Q: What does PET-MAD-S 1.6 (machine-learned potential) give for KRhTe2 in R-3m, No. 166?
A: The average volume per atom is 28.0 Å^3/atom.